F6NiRh in R-3 / HSE06 hybrid DFT / calculated band gap E_g: 2.12 eV
S3Te4Y8Zn in R-3m / HSE06 hybrid DFT / calculated band gap E_g: 0.00 eV
ordered InTe0.5Se0.5 in I41/amd / HSE06 hybrid DFT / calculated band gap E_g: 0.00 eV
ZnNi(CN)4 in P42/mcm / r2SCAN meta-GGA / calculated band gap E_g: 3.43 eV
KSbF5 in Cm / r2SCAN meta-GGA / calculated band gap E_g: 3.81 eV
BiFeIO6 in P-31c / HSE06 hybrid DFT / calculated band gap E_g: 1.21 eV
Cs2Se3Sn2 in P-1 / HSE06 hybrid DFT / calculated band gap E_g: 1.82 eV
AgAtCd2O6 in R3 / HSE06 hybrid DFT / calculated band gap E_g: 0.00 eV
AgI4MnNa in I-4 / HSE06 hybrid DFT / calculated band gap E_g: 3.71 eV
Mn5O8 in R-3m / HSE06 hybrid DFT / calculated band gap E_g: 1.12 eV
CaF5Sc in Immm / HSE06 hybrid DFT / calculated band gap E_g: 9.06 eV
CuGeIrS4 in Imma / HSE06 hybrid DFT / calculated band gap E_g: 1.36 eV
Fe2K2Na4O5 in P42/mnm / r2SCAN+U / calculated band gap E_g: 2.41 eV
AsMn2NaO6 in R3 / r2SCAN+U / calculated band gap E_g: 1.28 eV
CsF7Mo in Pa-3 / HSE06 hybrid DFT / calculated band gap E_g: 5.36 eV
La2O6W in Pmn21 / HSE06 hybrid DFT / calculated band gap E_g: 4.36 eV